Calculated properties

monoclinic zirconia, La–Hf defect pair (La_Zr–Hf_Zr), charge 0, spin 1/2, about C1 symmetry, nucleus: O with 1 Hf at 2.04 Å, 1 O at 2.11 Å, 1 Zr at 2.12 Å and 1 La at 2.38 Å, with the most spin | PBEsol on HSE06 geometries (remark: a lower, rearranged state exists) | ¹⁷O A_iso: -36.3 MHz | A_dip(¹⁷O) (A∥ = A_iso + 2A_dip): -66.2 MHz | ¹⁷O NQCC: -6.33 MHz | Voronoi spin population of the atom: 0.415 electrons
θ-alumina, Hf–F defect pair (Hf_Al–F_O), charge -1, spin 1/2, on the O site with 3 Al at a mean 1.83 Å and the Al site with 6 O at a mean 1.93 Å, about C1 symmetry, nucleus: O with 3 Al at 1.74 to 1.87 Å, 3.46 Å from the atom with the most spin | PBEsol on HSE06 geometries | ¹⁷O A_iso: -23.3 MHz | A_dip(¹⁷O) (A∥ = A_iso + 2A_dip): -2.33 MHz | ¹⁷O NQCC: 3.84 MHz | Voronoi spin population of the atom: 0.020 electrons
HfO2 in Pca21, La on Hf's site, charge 0, spin 1/2, about C1 symmetry, nucleus: O with 1 O at 2.08 Å and 4 Hf at 2.19 to 2.32 Å, 2.08 Å from the atom with the most spin | DD-PBE0 on HSE06 geometries (remark: a lower, rearranged state exists; the electron may be partly the host's own) | ¹⁷O A_iso: -66.7 MHz | A_dip(¹⁷O) (A∥ = A_iso + 2A_dip): -64.3 MHz | ¹⁷O NQCC: -6.24 MHz | Voronoi spin population of the atom: 0.391 electrons
ordered Hf0.5Zr0.5O2 in Pc, Ti–Sc defect pair (Ti_Hf–Sc_Hf), polar orthorhombic phase, Hf and Zr in alternate (001) planes, charge 0, spin 1/2, about C1 symmetry, nucleus: O with 1 Hf at 2.02 Å, 1 Zr at 2.13 Å and 1 Sc at 2.16 Å, 2.71 Å from the atom with the most spin | r2SCAN on HSE06 geometries (remark: a lower, rearranged state exists; in a test radical the isotropic part was over 25% off the all-electron value) | ¹⁷O A_iso: -9.45 MHz | A_dip(¹⁷O) (A∥ = A_iso + 2A_dip): -8.88 MHz
cubic yttrium oxide, Si–Si defect pair (Si_Y–Si_Y), charge +1, spin 1/2, on the Y site with 6 O at a mean 2.28 Å and the Y site with 6 O at a mean 2.28 Å, about C1 symmetry, nucleus: O with 4 Y at 2.22 to 2.39 Å, 2.39 Å from the atom with the most spin | DD-PBE0 on HSE06 geometries (remark: this charge is never the stable one) | ¹⁷O A_iso: -17.4 MHz | A_dip(¹⁷O) (A∥ = A_iso + 2A_dip): -3.43 MHz | ¹⁷O NQCC: -1.11 MHz | Voronoi spin population of the atom: 0.061 electrons